Calculated properties

Compound  Space group  Theory  Remark  Excess enthalpy over a mechanical mixture of P4/mmm Sr2TiMnO6 and P4/mmm Sr2ZrMnO6 [meV atom⁻¹]
Sr4ZrTiMn2O12  I4/mmm, no. 139  DFT (PBEsol)  not the ground state; doubtful: it includes the strain energy of another functional's geometry  -3.716